Computed values

r2SCAN+rVV10 predicts that the etch step (*O)SiF3 + HF(g) + HF(g) → *OH + HF(g) + SiF4(g) (HF breaking the last Si-O back bond, with a second HF as the proton's relay; once the site has reacted with 2 HF) on amorphous SiO2 with 1.4 free OH per nm² (at the Si that starts bonded to F at 1.56, F at 1.57, F at 1.58 and O at 1.59 Å, whose 1.59 Å bond breaks, 1.45 nm² cell) (remark: one patch of a glass that a learned potential made; one site of one small amorphous model; the surface is metastable, as it has a lower form; charges from the smooth valence density) has a Bader charge of the reacting O atom at the transition state of -1.56 e and a Bader charge of the reacting Si atom at the transition state of 3.29 e.